| Compound | Case | Method | Remark | Imaginary wavenumber with the rest of the glass held still [cm-1] | Distance from the attacked Hf to the leaving O [Å] | Distance from the attacked Hf to the molecule's O [Å] | Distance from the molecule's O to the transferred H [Å] | Distance from the leaving O to the transferred H [Å] |
|---|---|---|---|---|---|---|---|---|
| amorphous HfO2 network | reaction Hf-O + CH3OH → Hf-OCH3 + H-O of one molecule with one Hf-O bond, at one 2.17 Å bond picked as typical, with the attacked Hf bonded to 7 O, and the leaving O to 4 Hf at angles of 101°, 106° and 130° to the bond, at the transition state | r2SCAN+rVV10 | a learned potential made the glass; the attacked bond doesn't fully break; a higher saddle may lie on the way | 303 | 2.40 | 2.10 | 1.21 | 1.20 |